Cu$_{3}$TaTe$_{2}$Se$_{2}$ (#35) by hybrid DFT (HSE06) => heat of formation -0.5 eV atom⁻¹